First-principles data

otherwise H-covered Si(001) with a (2×1) reconstruction, reaction C2H4(g) → C2H4* (addition to dangling bonds; one C atom bonds to each site) at the two atoms of one dimer (bare Ge and bare Ge), 2.36 nm² simulation cell by r2SCAN+rVV10 → R_C–Ge (product, shorter of two bonds formed) 2.02 angstrom, length of the longer of the two newly formed C–Ge bonds in the product 2.02 angstrom
clean Ge(001)-2×1, reaction C2H2(g) → C2H2* (addition to dangling bonds; one C atom bonds to each site) at neighbouring atoms of two dimers in one row (bare Ge and bare Ge), 2.56 nm² cell by r2SCAN+rVV10 → R_C–Ge (product, shorter of two bonds formed) 2.00 angstrom, length of the longer of the two newly formed C–Ge bonds in the product 2.01 angstrom